First-principles data

crystal	space group	case	functional	remark	bulk elastic modulus [GPa]
AgAuPbO2	C2/c	-	PBEsol	-	55
IrCo$_{2}$PdGa$_{4}$	#166	-	PBEsol	-	190
TaAg$_{8}$	#139	-	PBEsol	-	130
Cu$_{5}$Ag$_{5}$Sn$_{2}$	#47	-	SevenNet-0 (machine-learned potential)	-	91
Rb$_{2}$NiH$_{4}$	#139	-	PET-OMat-S (machine-learned potential)	-	14
RhGeS	#14	-	PET-MAD-S 1.6 (machine-learned potential)	-	127
In$_{3}$Al$_{4}$As$_{6}$Sb	#44	-	PET-MAD-S 1.6 (machine-learned potential)	-	61
WMn$_{2}$Zn	#123	-	r2SCAN	doubtful	116
TiOF$_{2}$	#123	-	PBEsol	-	140
PdCu$_{2}$Al	#123	-	EAM (force field)	doubtful: it relaxed to a cell whose proportions differ from the given one's by over 8%	115
Co$_{3}$AgCu$_{3}$	#44	-	EAM (force field)	-	130
Ca$_{8}$Li$_{6}$AlCd	#65	-	SevenNet-l3i5 (machine-learned potential)	-	21
HfV$_{2}$NiSi$_{4}$	#6	-	MACE-MPA-0 (machine-learned potential)	-	156
ZrPt5Cu2	I4/mmm	-	EAM (force field)	-	180
NbAl$_{5}$	#155	-	HSE06	-	112
Ba$_{3}$SiS	#74	-	PBEsol	-	29
TaNb$_{2}$WC$_{4}$	#166	R-3m ordered phase, 20% dissimilar pairs	MACE-MPA-0 (machine-learned potential)	-	344
Ta5Mn4Ir	P4/mmm	-	r2SCAN	-	259
TiVMoGa4	I-4m2	-	PET-OMAD-S (machine-learned potential)	-	141
Cu$_{4}$NiAl$_{5}$	#123	-	PET-OMat-S (machine-learned potential)	-	122
IrRu$_{4}$Ag	#156	constrained to the IrCo$_{4}$Ag lattice	MACE-MPA-0 (machine-learned potential)	-	534
AgSn$_{2}$Se$_{3}$	#71	-	SevenNet-0 (machine-learned potential)	-	53
Pd$_{3}$Ag	#65	-	PBEsol	-	180
Rh5CoAl6	Cmmm	-	SevenNet-l3i5 (machine-learned potential)	-	200